CCSD(T)//ωB97X-D3(BJ) gives the gas-phase dissociative electron attachment e⁻ + VO(OMe) → V(OMe) + O⁻ (remark: not checked against measurements; some of this molecule's thresholds have a large triples correction) a thermodynamic threshold (T = 0 K) of 5.33 eV.